DFT results

monoclinic HfO2 [P21/c], S on O's site next to Si on Hf's site, charge +1, spin 1/2, on the O site with 4 Hf at a mean 2.20 Å, about C1 symmetry, nucleus: O with 3 Hf at 2.12 to 2.19 Å and 1 S at 2.35 Å, 2.35 Å from the atom with the most spin
functional: PBEsol on HSE06 geometries
remark: this charge is never the stable one
¹⁷O A_iso: -58.2 MHz
¹⁷O dipolar hyperfine coupling T (A∥ = a_iso + 2T): -50.7 MHz
¹⁷O nuclear quadrupole coupling e²Qq/h: -4.40 MHz
atomic spin population (Voronoi partitioning): 0.322 electrons

a 2-atom Bi cluster on Si(111), with one CH3 on each top Si atom, lowest form found, unreacted with the surface
functional: r²SCAN+rVV10
remark: this method missed its lab check
energy gain per atom on clustering of isolated adatoms (positive if clustering is favourable): 1.10 eV
detachment energy of one atom to an isolated adatom: 2.19 eV
per-atom atomization energy of the supported cluster, to free atoms and the bare surface: 1.26 eV